gaseous NbCl5(NHMe2)⁻, doublet, anion of: pentachloro(dimethylamine)niobium / ωB97X-D3(BJ) / largest Cl–Nb–N bond angle: 171 °